[DFT (LDA)] polar orthorhombic (Pca21) Hf0.5Zr0.5O2 with Mg on 6.25% of the cation sites and compensating vacancies on 3.12% of the O sites, (111) film at +2% biaxial strain, one quasi-random Hf15Zr15Mg2O62 cell, single domain, axis 1 the long one and 3 along the polarization as counted from fluorite (remark: not checked against measurements): elastic constant C44 = 70 GPa, elastic constant C55 = 65 GPa, elastic constant C66 = 92 GPa
[DFT (PBEsol)] Pca21-phase HfO₂ doped with 6.25% Gd and 3.12% Ce (cation-site basis) and containing 1.56% compensating O vacancies (O-site basis), cell and ions relaxed to zero stress, single Hf₂₉Gd₂CeO₆₃ SQS cell, single-domain state, 1 along the long axis, 3 along P measured from the fluorite phase (remark: not checked against measurements): elastic constant C44 = 82 GPa, elastic constant C55 = 78 GPa, elastic constant C66 = 112 GPa
[DFT (LDA)] polar orthorhombic (Pca21) Hf0.5Zr0.5O2 with Al on 6.25% of the cation sites, compensating vacancies on 1.56% of the O sites and uncompensated vacancies on 1.56% of the O sites, stress-free, one quasi-random Hf15Zr15Al2O62 cell, single domain, axis 1 the long one and 3 along the polarization as counted from fluorite (remark: not checked against measurements): elastic constant C44 = 75 GPa, elastic constant C55 = 75 GPa, elastic constant C66 = 117 GPa
[DFT (r2SCAN)] Sc- and Nb-codoped o-ZrO₂ (Pca2₁), Sc at 6.25% and Nb at 6.25% of the cation sublattice, cell and ions relaxed to zero stress, single Zr₂₈Sc₂Nb₂O₆₄ SQS cell, single-domain state, 1 along the long axis, 3 along P measured from the fluorite phase (remark: not checked against measurements): elastic constant C44 = 84 GPa, elastic constant C55 = 80 GPa, elastic constant C66 = 118 GPa
[hybrid DFT (HSE06)] Er-substituted polar orthorhombic ZrO₂ with Er on 6.25% of cation sites and 1.56% of the O sites vacant to compensate it, cell and ions relaxed to zero stress, single Zr₃₀Er₂O₆₃ SQS cell, single-domain state, 1 along the long axis, 3 along P measured from the fluorite phase (remark: not checked against measurements): elastic constant C44 = 83 GPa, elastic constant C55 = 70 GPa, elastic constant C66 = 107 GPa
[r²SCAN+rVV10] Mg-substituted polar orthorhombic HfO₂ with Mg on 3.12% of cation sites and 1.56% of the O sites vacant to compensate it, (111) film, +2% biaxial strain, Hf₃₁MgO₆₃ SQS cell, single domain, axis 1 = long axis, axis 3 ∥ P (fluorite reference) (remark: not checked against measurements): elastic constant C44 = 82 GPa, elastic constant C55 = 68 GPa, elastic constant C66 = 110 GPa
[DFT (r2SCAN)] polar orthorhombic (Pca21) ZrO2 with Al on 6.25% of the cation sites and compensating vacancies on 1.56% of the O sites, (111) film at +2% biaxial strain, one quasi-random Zr30Al2O63 cell, single domain, axis 1 the long one and 3 along the polarization as counted from fluorite (remark: not checked against measurements): elastic constant C44 = 67 GPa, elastic constant C55 = -10 GPa, elastic constant C66 = 71 GPa
[DFT (PBEsol)] Er-substituted polar orthorhombic HfO₂ with Er on 6.25% of cation sites and 1.56% of the O sites vacant to compensate it, (111) film, -2% biaxial strain, Hf₃₀Er₂O₆₃ SQS cell, single domain, axis 1 = long axis, axis 3 ∥ P (fluorite reference) (remark: not checked against measurements): elastic constant C44 = 87 GPa, elastic constant C55 = 88 GPa, elastic constant C66 = 126 GPa
[hybrid DFT (HSE06)] Ti-doped polar orthorhombic Hf₀.₅Zr₀.₅O₂ (Pca2₁) with Ti on 6.25% of cation sites, cell and ions relaxed to zero stress, single Hf₁₅Zr₁₅Ti₂O₆₄ SQS cell, single-domain state, 1 along the long axis, 3 along P measured from the fluorite phase (remark: not checked against measurements): elastic constant C44 = 89 GPa, elastic constant C55 = 71 GPa, elastic constant C66 = 119 GPa
[hybrid DFT (HSE06)] polar orthorhombic (Pca21) ZrO2 with Ga on 6.25% of the cation sites and Ta on 6.25% of the cation sites, stress-free, one quasi-random Zr28Ga2Ta2O64 cell, single domain, axis 1 the long one and 3 along the polarization as counted from fluorite (remark: not checked against measurements): elastic constant C44 = 81 GPa, elastic constant C55 = 63 GPa, elastic constant C66 = 104 GPa
[DFT (r2SCAN)] Gd/F co-substituted polar orthorhombic ZrO₂, Gd at 12.5% of the cation sublattice and F at 6.25% of the anion sublattice, cell and ions relaxed to zero stress, single Zr₂₈Gd₄O₆₀F₄ SQS cell, single-domain state, 1 along the long axis, 3 along P measured from the fluorite phase (remark: not checked against measurements): elastic constant C44 = 78 GPa, elastic constant C55 = 74 GPa, elastic constant C66 = 104 GPa
[DFT (PBEsol)] polar orthorhombic (Pca21) Hf0.5Zr0.5O2 with Ga on 6.25% of the cation sites and compensating vacancies on 1.56% of the O sites, (111) film at +1% biaxial strain, one quasi-random Hf15Zr15Ga2O63 cell, single domain, axis 1 the long one and 3 along the polarization as counted from fluorite (remark: not checked against measurements): elastic constant C44 = 71 GPa, elastic constant C55 = 62 GPa, elastic constant C66 = 99 GPa
[DFT (LDA)] Y- and Ta-codoped o-Hf₀.₅Zr₀.₅O₂ (Pca2₁), Y at 3.12% and Ta at 3.12% of the cation sublattice, cell and ions relaxed to zero stress, single Hf₁₅Zr₁₅YTaO₆₄ SQS cell, single-domain state, 1 along the long axis, 3 along P measured from the fluorite phase (remark: not checked against measurements): elastic constant C44 = 91 GPa, elastic constant C55 = 96 GPa, elastic constant C66 = 136 GPa
[r²SCAN+rVV10] Mn-substituted polar orthorhombic HfO₂ with Mn on 9.38% of cation sites and 4.69% of the O sites vacant to compensate it, cell and ions relaxed to zero stress, single Hf₂₉Mn₃O₆₁ SQS cell, single-domain state, 1 along the long axis, 3 along P measured from the fluorite phase (remark: not checked against measurements; the polar phase is strongly distorted): elastic constant C44 = 69 GPa, elastic constant C55 = 52 GPa, elastic constant C66 = 74 GPa
[hybrid DFT (HSE06)] Yb-substituted polar orthorhombic ZrO₂ with Yb on 18.8% of cation sites and 4.69% of the O sites vacant to compensate it, cell and ions relaxed to zero stress, single Zr₂₆Yb₆O₆₁ SQS cell, single-domain state, 1 along the long axis, 3 along P measured from the fluorite phase (remark: not checked against measurements; the polar phase is strongly distorted): elastic constant C44 = 64 GPa, elastic constant C55 = 59 GPa, elastic constant C66 = 67 GPa
[DFT (LDA)] Pca21-phase Hf₀.₅Zr₀.₅O₂ doped with 3.12% La and 3.12% Al (cation-site basis) and containing 1.56% compensating O vacancies (O-site basis), cell and ions relaxed to zero stress, single Hf₁₅Zr₁₅LaAlO₆₃ SQS cell, single-domain state, 1 along the long axis, 3 along P measured from the fluorite phase (remark: not checked against measurements): elastic constant C44 = 88 GPa, elastic constant C55 = 89 GPa, elastic constant C66 = 123 GPa
[r²SCAN+rVV10] polar orthorhombic (Pca21) Hf0.5Zr0.5O2 with Al on 12.5% of the cation sites, Si on 6.25% of the cation sites and compensating vacancies on 3.12% of the O sites, stress-free, one quasi-random Hf13Zr13Al4Si2O62 cell, single domain, axis 1 the long one and 3 along the polarization as counted from fluorite (remark: not checked against measurements; the polar phase is strongly distorted): elastic constant C44 = 56 GPa, elastic constant C55 = 21 GPa, elastic constant C66 = 86 GPa
[r²SCAN+rVV10] polar Pca2₁ orthorhombic ZrO₂, (001) thin film under -2% epitaxial strain, equal biaxial, single-domain, Cartesian 1 along the longest lattice vector, 3 along +P with fluorite as the zero of polarization (remark: not checked against measurements): elastic constant C44 = 92 GPa, elastic constant C55 = 103 GPa, elastic constant C66 = 147 GPa
[r²SCAN+rVV10] Gd-substituted polar orthorhombic ZrO₂ with Gd on 6.25% of cation sites and 1.56% of the O sites vacant to compensate it, (001) film, 0% biaxial strain, Zr₃₀Gd₂O₆₃ SQS cell, single domain, axis 1 = long axis, axis 3 ∥ P (fluorite reference) (remark: not checked against measurements): elastic constant C44 = 75 GPa, elastic constant C55 = 77 GPa, elastic constant C66 = 110 GPa
[DFT (LDA)] Bi-substituted polar orthorhombic ZrO₂ with Bi on 6.25% of cation sites and 1.56% of the O sites vacant to compensate it, cell and ions relaxed to zero stress, single Zr₃₀Bi₂O₆₃ SQS cell, single-domain state, 1 along the long axis, 3 along P measured from the fluorite phase (remark: not checked against measurements): elastic constant C44 = 82 GPa, elastic constant C55 = 83 GPa, elastic constant C66 = 114 GPa
[DFT (PBEsol)] Al/F co-substituted polar orthorhombic ZrO₂, Al at 3.12% of the cation sublattice and F at 1.56% of the anion sublattice, cell and ions relaxed to zero stress, single Zr₃₁AlO₆₃F SQS cell, single-domain state, 1 along the long axis, 3 along P measured from the fluorite phase (remark: not checked against measurements): elastic constant C44 = 79 GPa, elastic constant C55 = 78 GPa, elastic constant C66 = 112 GPa
[DFT (r2SCAN)] polar orthorhombic (Pca21) HfO2 with Yb on 12.5% of the cation sites and compensating vacancies on 3.12% of the O sites, stress-free, one quasi-random Hf28Yb4O62 cell, single domain, axis 1 the long one and 3 along the polarization as counted from fluorite (remark: not checked against measurements): elastic constant C44 = 79 GPa, elastic constant C55 = 63 GPa, elastic constant C66 = 105 GPa
[r²SCAN+rVV10] Ti-doped polar orthorhombic Hf₀.₅Zr₀.₅O₂ (Pca2₁) with Ti on 6.25% of cation sites, (001) film, -1% biaxial strain, Hf₁₅Zr₁₅Ti₂O₆₄ SQS cell, single domain, axis 1 = long axis, axis 3 ∥ P (fluorite reference) (remark: not checked against measurements): elastic constant C44 = 93 GPa, elastic constant C55 = 96 GPa, elastic constant C66 = 141 GPa
[DFT (PBEsol)] Mg-substituted polar orthorhombic ZrO₂ with Mg on 3.12% of cation sites and 1.56% of the O sites vacant to compensate it, (001) film, -2% biaxial strain, Zr₃₁MgO₆₃ SQS cell, single domain, axis 1 = long axis, axis 3 ∥ P (fluorite reference) (remark: not checked against measurements): elastic constant C44 = 78 GPa, elastic constant C55 = 86 GPa, elastic constant C66 = 126 GPa
[DFT (r2SCAN)] Lu- and Nb-codoped o-ZrO₂ (Pca2₁), Lu at 3.12% and Nb at 3.12% of the cation sublattice, cell and ions relaxed to zero stress, single Zr₃₀LuNbO₆₄ SQS cell, single-domain state, 1 along the long axis, 3 along P measured from the fluorite phase (remark: not checked against measurements): elastic constant C44 = 85 GPa, elastic constant C55 = 82 GPa, elastic constant C66 = 119 GPa
[DFT (LDA)] Ca-substituted polar orthorhombic ZrO₂ with Ca on 3.12% of cation sites and 1.56% of the O sites vacant to compensate it, (001) film, +3% biaxial strain, Zr₃₁CaO₆₃ SQS cell, single domain, axis 1 = long axis, axis 3 ∥ P (fluorite reference) (remark: not checked against measurements): elastic constant C44 = 75 GPa, elastic constant C55 = 60 GPa, elastic constant C66 = 88 GPa
[DFT (LDA)] Sc-substituted polar orthorhombic ZrO₂ with Sc on 6.25% of cation sites and 1.56% of the O sites vacant to compensate it, cell and ions relaxed to zero stress, single Zr₃₀Sc₂O₆₃ SQS cell, single-domain state, 1 along the long axis, 3 along P measured from the fluorite phase (remark: not checked against measurements): elastic constant C44 = 79 GPa, elastic constant C55 = 85 GPa, elastic constant C66 = 118 GPa
[DFT (PBEsol)] Ca-substituted polar orthorhombic Hf₀.₅Zr₀.₅O₂ with Ca on 3.12% of cation sites and 1.56% of the O sites vacant to compensate it, (111) film, +2% biaxial strain, Zr₁₆Hf₁₅CaO₆₃ SQS cell, single domain, axis 1 = long axis, axis 3 ∥ P (fluorite reference) (remark: not checked against measurements): elastic constant C44 = 73 GPa, elastic constant C55 = 62 GPa, elastic constant C66 = 96 GPa
[DFT (PBEsol)] polar orthorhombic (Pca21) ZrO2 with N on 6.25% of the anion sites and compensating vacancies on 3.12% of the O sites, stress-free, Zr32O58N4 cell, single domain, axis 1 the long one and 3 along the polarization as counted from fluorite (remark: not checked against measurements; the polar phase is strongly distorted; a more distorted form of the stress-free polar phase is lower): elastic constant C44 = 69 GPa, elastic constant C55 = 66 GPa, elastic constant C66 = 92 GPa
[DFT (LDA)] Si-doped polar orthorhombic HfO₂ (Pca2₁) with Si on 6.25% of cation sites, (001) film, 0% biaxial strain, Hf₃₀Si₂O₆₄ SQS cell, single domain, axis 1 = long axis, axis 3 ∥ P (fluorite reference) (remark: not checked against measurements): elastic constant C44 = 88 GPa, elastic constant C55 = 65 GPa, elastic constant C66 = 111 GPa
[hybrid DFT (HSE06)] polar orthorhombic (Pca21) Hf0.5Zr0.5O2 with Ce on 25% of the cation sites, stress-free, one quasi-random Hf12Zr12Ce8O64 cell, single domain, axis 1 the long one and 3 along the polarization as counted from fluorite (remark: not checked against measurements; the polar phase is strongly distorted): elastic constant C44 = 78 GPa, elastic constant C55 = 63 GPa, elastic constant C66 = 95 GPa
[DFT (r2SCAN)] polar orthorhombic (Pca21) ZrO2 with Ga on 6.25% of the cation sites and F on 3.12% of the anion sites, stress-free, one quasi-random Zr30Ga2O62F2 cell, single domain, axis 1 the long one and 3 along the polarization as counted from fluorite (remark: not checked against measurements): elastic constant C44 = 77 GPa, elastic constant C55 = 65 GPa, elastic constant C66 = 102 GPa